clean monoclinic HfO₂(-111) slab, C atom (bonded to H, 2 C and Ru; one of 7 alike) of intact adsorbed Ru(EtCp)2, adsorbed at an areal density of 0.76/nm²
functional: HSE06 ΔSCF on r2SCAN+rVV10 geometries
remark: its lab check passed, but had no case like this
binding energy Eb of the carbon 1s level with respect to the vacuum level of the surface without adsorbates (calibrated to one measured line): 290.09 eV

bare Ru(0001) slab, C atom (in C6H18N3Ti; bonded to 3 H and N; C-N 1.46 Å; one of 5 alike) of the adsorbed product of the step Ti(NMe2)4 → Ti(NMe2)3* + NMe2*, adsorbed at an areal density of 0.99/nm²
functional: r2SCAN ΔSCF on r2SCAN+rVV10 geometries
remark: its lab check passed, but had no case like this; the product may have lower forms
Fermi-referenced C 1s XPS binding energy calibrated to a single measured peak: 285.43 eV

bare Mo(110) slab, C atom (in C4H10Al; bonded to 3 H and C; 3.3 Å above the adsorbate-free surface's top heavy atom) of reacted AlEt3 (split into C4H10Al (on Mo) and C2H5 (on Mo)), adsorbed at an areal density of 0.89/nm²
functional: PBEsol ΔSCF on r2SCAN+rVV10 geometries
remark: its lab check passed, but had no case like this; other products may be lower
Fermi-referenced C 1s XPS binding energy calibrated to a single measured peak: 284.55 eV

non-crystalline SiO₂ carrying 4.1 OH per nm² of surface, C atom (in a molecule with no bond to the surface; bonded to 2 H, O and C) of intact adsorbed EtOH, adsorbed at an areal density of 0.69/nm²
functional: PBEsol ΔSCF on r2SCAN+rVV10 geometries
remark: its lab check passed, but had no case like this; one small patch, and a learned potential made the glass; the surface is metastable, as it has a lower form
binding energy Eb of the carbon 1s level with respect to the vacuum level of the surface without adsorbates (calibrated to one measured line): 292.09 eV